When a Cu dopant on an Al site in Al14Ca11O32 (space group C2, monoclinic) is calculated with r2SCAN, against HSE06's band edges, the donor transition level below the conduction band minimum is 4.21 eV, the acceptor level position above Ev is 2.54 eV and the min(ET − EV, EC − ET) for the deepest defect level is 2.36 eV.
We ran r2SCAN, against HSE06's band edges on a Co dopant on a Zr site in Bi2O5Zr (space group Pnma, orthorhombic) and found that its donor transition level below the conduction band minimum is 2.26 eV, its acceptor level position above Ev is 0.38 eV and its min(ET − EV, EC − ET) for the deepest defect level is 0.62 eV.